{"formula": "WC-type TaC", "case": "neutral missing Ta atom (v_Ta), supercell of 36 atoms", "xc": "LDA", "density of states within about 0.4 eV of the Fermi level [states/eV per atom]": 0.570}
{"formula": "rhombohedral Bi", "sg": "R-3m, No. 166", "case": "substitutional Pb impurity (Pb_Bi), Pb doping level: 3.12%", "xc": "r²SCAN+rVV10", "remark": "doubtful", "density of states within about 0.4 eV of the Fermi level [states/eV per atom]": 0.199}